Simulation summary

alpha-PtO2 (space group P-3m1) was studied in r²SCAN+rVV10, where its CBM effective mass equals 0.86 m₀.

Within DFT-LDA, CdZn5S6 (space group R3) is found to have a CBM effective mass of 0.16 m₀.

Within GGA-PBEsol, Ba2AlGaSn2H2 (space group P3m1) (1 + 1 superlattice) is found to have a CBM effective mass of 0.07 m₀.

Within PBEsol+D3(BJ), MgSiAsP (space group P-4) (superlattice period 2 + 2) is found to have a CBM effective mass of 0.35 m₀.

ScGaNb2O8 (space group P-1) (superlattice period 2 + 2) was studied in r²SCAN (remark: doubtful), where its CBM effective mass equals 2.01 m₀.

ordered Cs0.5Rb0.5MgSb (space group P4mm) was studied in HSEsol, where its CBM effective mass equals 0.28 m₀.

Ba2GaNbO6 (space group Fm-3m) was studied in r²SCAN+rVV10 (remark: doubtful), where its CBM effective mass equals 1.65 m₀.

GdAsO4 (space group I41/amd) was studied in PBEsol+U, where its CBM effective mass equals 0.44 m₀.